We ran r2SCAN meta-GGA on ordered Nb3Sn0.75Ge0.25 (#47) and found that its ρλ along the worst axis is 13.8 ×10⁻¹⁶ Ω m².

When GdMgPd (P-62m) is calculated with r2SCAN meta-GGA, the ρλ along the worst axis is 24.9 ×10⁻¹⁶ Ω m² and the spin polarization of the current is 7 %.